amorphous Y$_{0.7}$P$_{0.3}$O$_{1.8}$/4H-SiC insulator-semiconductor interface | DFT (r2SCAN) (remark: a learned potential made the glass) | insulator density 4.25 g/cc | high-frequency dielectric constant of the insulator 3.17
CdTe$_{0.125}$S$_{0.875}$–Zn$_{0.75}$Cd$_{0.25}$Se$_{0.875}$Te$_{0.125}$ heterointerface, coherently strained to (001)-oriented InP | HSE06 + spin-orbit coupling | CBO (second layer − the first layer) 0.414 eV | VBO (first layer − the second layer) -0.338 eV | calculated E$_g$(first layer) 1.63 eV | calculated E$_g$(second layer) 1.70 eV
4H SiC (0001)B/Ba$_3$Nb$_2$O$_8$ (0001) (R$\bar{3}$m), coincidence cell 2 | r2SCAN+rVV10 | W$_{sep}$ 1.97 J/m² | shortest distance across the interface 1.64 Å
F-43m GaSb(110) on Cmcm Ta3N5(001) | r2SCAN+rVV10 with HSE06 band edges | VBO (film − the substrate) 1.20 eV | CBO (film − the substrate) -0.423 eV